Simulation summary

formula  space group  case  functional  ²⁷Al quadrupolar coupling constant [MHz]  site spin magnetisation (Voronoi-cell integration) [electrons]
wurtzite aluminum nitride  P6_3mc  substitutional Re impurity at the Al site, charge +2, spin 1, about C3v symmetry, nucleus: Al with 4 N at 1.87 to 1.96 Å, 3.22 Å from the atom with the most spin, mean of 3 alike  r2SCAN on HSE06 geometries  6.26  0.013